Computed values

With DFT-PBEsol, we obtain for orthorhombic AgAlSeS (I2<sub>1</sub>2<sub>1</sub>2<sub>1</sub>, orthorhombic) a frequency of the highest optical mode at Γ in the computed cell of 420.7 1/cm.
Calculations on orthorhombic FeCoPd<sub>2</sub>AsP (I2<sub>1</sub>2<sub>1</sub>2<sub>1</sub>, orthorhombic) with MACE-MPA-0 (machine-learned potential) yield a formation enthalpy of -0.4 eV per atom.
With SG4, we obtain for triclinic Ir<sub>3</sub>Rh<sub>15</sub>Al<sub>16</sub>Ga<sub>2</sub> (P1, triclinic) (dopant pair: middle) (remark: doubtful: it includes the strain energy of another functional's geometry) an E<sub>int</sub> of the pair (< 0 for attraction) of -0.034 eV.
Calculations on a (11-20) slab of rhombohedral Pd<sub>3</sub>Ge<sub>4</sub> (R-3m, rhombohedral) (5.9 Å thick film) with hybrid DFT (HSE06) (remark: doubtful: it includes the strain energy of another functional's geometry) yield a surface energy γ of 0.9 J/m^2.